Computed values

the reactant complex of the gas-phase ligand exchange Si(CH3)3(N(CH3)2) + BH3 → SiH(CH3)2(N(CH3)2) + BH2CH3, singlet
functional: PW6B95-D3(BJ)//ωB97X-D3(BJ)
remark: not checked against measurements
enthalpy relative to the separated reactants at 298 K: -141.4 kJ mol⁻¹

the reactant complex of the gas-phase abstraction Ru(cymene)(chd) + H → Ru(cyclo[CH2CHCHCHCHCH])(cymene) + H2, doublet; chd: 1,3-cyclohexadiene, cymene: p-cymene
functional: PBE0-D3(BJ)//ωB97X-D3(BJ)
remark: not checked against measurements
enthalpy relative to the separated reactants at 298 K: -78.7 kJ mol⁻¹

the reactant complex of the gas-phase ligand exchange Ni(CH2CHCH2)2 + Zn(C2H5)2 → Ni(CH2CHCH2)(C2H5) + Zn(CH2CHCH2)(C2H5), singlet
functional: PBE0-D3(BJ)//ωB97X-D3(BJ)
remark: not checked against measurements
enthalpy relative to the separated reactants at 298 K: -14.3 kJ mol⁻¹

MoO2Br2···CH3OH reactant complex on the gas-phase addition pathway to MoO(CH3O)(OH)Br2, calculated as a singlet
functional: PW6B95-D3(BJ)//ωB97X-D3(BJ)
remark: not checked against measurements
enthalpy relative to the separated reactants at 298 K: -40.8 kJ mol⁻¹

the reactant complex of the gas-phase reaction Si(OCH3)3(CH2CH2CH3) + cyclo[OSiH2OSiH2OSiH2OSiH2] → Si(OCH3)2(CH2CH2CH3)(OSiH2OSiH2OSiH2OSiH2OCH3), singlet; second reactant: a molecular model of a siloxane ring of four Si; surface modeled: silica
functional: PBE0-D3(BJ)//ωB97X-D3(BJ)
remark: not checked against measurements
enthalpy relative to the separated reactants at 298 K: -40.2 kJ mol⁻¹

the product complex of the gas-phase ligand exchange AlH(CH3)2 + SiH2Cl2 → AlH(CH3)Cl + SiH2ClCH3, singlet
functional: r2SCAN-D4//ωB97X-D3(BJ)
remark: not checked against measurements
enthalpy relative to the separated reactants at 298 K: -124.7 kJ mol⁻¹

post-reaction complex of the ligand exchange MoO2Br2 + AlH3 → MoH(O)2Br + AlH2Br in the gas phase, calculated as a singlet
functional: ωB97M-V//ωB97X-D3(BJ)
remark: not checked against measurements
enthalpy relative to the separated reactants at 298 K: -152.5 kJ mol⁻¹

the reactant complex of the gas-phase oxidative addition Rh(MeCp) + HCl → RhH(MeCp)Cl, triplet
functional: r2SCAN-D4//ωB97X-D3(BJ)
remark: not checked against measurements
enthalpy relative to the separated reactants at 298 K: -67.2 kJ mol⁻¹

pre-reaction complex of the gas-phase ligand exchange AlH(CH3)2 + Al(C2H5)3 → AlH(C2H5)(CH3) + Al(C2H5)2(CH3), calculated as a singlet
functional: PBE0-D3(BJ)//ωB97X-D3(BJ)
remark: not checked against measurements
enthalpy relative to the separated reactants at 298 K: -127.6 kJ mol⁻¹

reactant complex of the gas-phase oxidative addition Rh(acac)(CO) + NH3 → RhH(acac)(NH2)(CO), singlet; acac: acetylacetonate
functional: r2SCAN-D4//ωB97X-D3(BJ)
remark: not checked against measurements
enthalpy relative to the separated reactants at 298 K: -165.9 kJ mol⁻¹

post-reaction complex of the ligand exchange Al(CH3)2Cl + BH3 → AlH(CH3)Cl + BH2CH3 in the gas phase, calculated as a singlet
functional: ωB97M-V//ωB97X-D3(BJ)
remark: not checked against measurements
enthalpy relative to the separated reactants at 298 K: -137.8 kJ mol⁻¹

the reactant complex of the gas-phase addition MoOCl3 + H2O → Mo(OH)2Cl3, doublet
functional: r2SCAN-D4//ωB97X-D3(BJ)
remark: not checked against measurements
enthalpy relative to the separated reactants at 298 K: -85.5 kJ mol⁻¹

complex between the products CoClI and HCl of the gas-phase CoCl2 + HI protolysis, on the quartet potential energy surface
functional: r2SCAN-D4//ωB97X-D3(BJ)
remark: not checked against measurements
enthalpy relative to the separated reactants at 298 K: -52.0 kJ mol⁻¹

reactant complex of the gas-phase reaction Hf(CH3O)3Cp + SiH3NHSiH3 → Hf(N(SiH3)2)(CH3O)3 + CpH, singlet; second reactant: a molecular model of an imide bridge; surface modeled: silicon nitride
functional: PBE0-D3(BJ)//ωB97X-D3(BJ)
remark: not checked against measurements
enthalpy relative to the separated reactants at 298 K: -27.3 kJ mol⁻¹

MoO2Br2···H2O reactant complex on the gas-phase addition pathway to MoO(OH)2Br2, calculated as a singlet
functional: PW6B95-D3(BJ)//ωB97X-D3(BJ)
remark: not checked against measurements
enthalpy relative to the separated reactants at 298 K: -29.5 kJ mol⁻¹

pre-reaction complex of the gas-phase ligand exchange MoO2I2 + AlCl3 → MoO2ClI + AlCl2I, calculated as a singlet
functional: PBE0-D3(BJ)//ωB97X-D3(BJ)
remark: not checked against measurements
enthalpy relative to the separated reactants at 298 K: -100.2 kJ mol⁻¹